Computed values

gas-phase reaction Rh(acnac)3 + NH3 → Rh(NH2)(acnac)2 + Hacnac, acnac: 4-methylamino-3-penten-2-onato
functional: ωB97M(2)//PBE0-D3(BJ)
remark: not checked against measurements
heat of reaction at 298 K (ΔH, negative if exothermic): 169.2 kJ/mol

gas-phase reaction ZrCp2Et2 → ZrCp2HEt + C2H4
functional: ωB97M-V//PBE0-D3(BJ)
remark: not checked against measurements
heat of reaction at 298 K (ΔH, negative if exothermic): 99.4 kJ/mol
Gibbs free energy of reaction at 298 K and 1 bar: 55 kJ/mol
Gibbs free energy of reaction at 500 K and 1 bar: 25 kJ/mol
Gibbs free energy of reaction at 700 K and 1 bar: -5 kJ/mol

gas-phase protolysis WH2Cp2 + HCl → WHCp2Cl + H2
functional: PBE0-D3(BJ)//ωB97X-D3(BJ)
remark: the same calculation in ωB97M-V missed its lab check on transition metals' reaction enthalpies
heat of reaction ΔH at 298 K: -51.5 kJ/mol

the gas-phase reaction BMe2(NHEt) → BMe2(NH2) + C2H4
functional: CCSD(T)//PBE0-D3(BJ)
remark: not checked against measurements
heat of reaction at 298 K (ΔH, negative if exothermic): 66.6 kJ/mol